crystal; space group; case; method; result
monoclinic SrHfP₆; Cm; -; PET-MAD-S 1.6 (machine-learned potential); E_form -0.5 eV/atom
NaSb2NbO6; P4mm; at 1 GPa; PBE+D3(BJ); hole effective mass (harmonic mean over directions) 1.087 m₀
MgSnO2; Imma; -; rev-vdW-DF2; volume per atom 18 Å³ per atom
GeSi2C2Sn; Cm; +1.5% biaxial strain in the (100) plane; DFT-PBEsol; volume per atom 15 Å³ per atom